First-principles data

compound & case & functional & remark & direct multiphonon-emission cross section for conduction-band electron capture at room temperature, q = 0 [cm²] & direct multiphonon-emission cross section for conduction-band electron capture at 150 K, q = 0 [cm²] & direct multiphonon-emission cross section for conduction-band electron capture at 450 K, q = 0 [cm²] & electron capture coefficient Cn at room temperature by direct multiphonon capture, initial charge state 0 [cm³/s] & activation energy of the electron capture cross-section near 300 K, charge state 0 [eV] \\
\hline
GaN (gallium nitride) & F-vacancy pair (F_N–V_Ga), overall spin moment 1 μB when the defect charge is 0, 0 μB when it is -1 & HSE06 + one-dimensional multiphonon theory & other routes probably dominate; depends on where the coupling is taken; such values missed their lab check badly, and real capture can be far faster & 3.1e-23 & 8.9e-24 & 1.2e-22 & 8e-16 & 0.07 \\